First-principles data

Calculations on vanadium dioxyfluoride (VO2F) [No. 9] with hybrid DFT (HSE06) yield a theoretical electronic band gap of 2.98 eV. With optB86b-vdW, we obtain for NbSe2Br2 [C2/m] an enthalpy of formation of -0.78 eV atom⁻¹. Calculations on SnTe [Pnma] with DFT (r2SCAN) yield a negative of the ratio of the real to the imaginary part of the permittivity at 633 nm of 0.00, a reflectance at 633 nm of 65 % and a visible light transmission (VLT) at 10 nm film thickness of 9 %. Calculations on In2BeF4 [No. 62] with hybrid DFT (HSE06) yield a theoretical smallest valence-to-conduction band separation at the same k-point of 3.36 eV. With DFT (r2SCAN), we obtain for CaRhBN [P4/nmm] a cell volume per atom of 13.0 A^3/atom. Calculations on Cu3Mg2Si [No. 194] with r2SCAN, from the optical spectrum yield a ħω_p (Drude) of 5.42 eV. With DFT (r2SCAN), we obtain for NiTa2H [No. 140] a magnetic moment per atom of 0.00 μB/atom. Experiment gives NaAlSiO4 (nepheline, P63) a static permittivity of 6.2 (at 50 Hz). With r2SCAN+rVV10, we obtain for NaAlSiO4 [P1] a static dielectric constant ε0 of 6.4.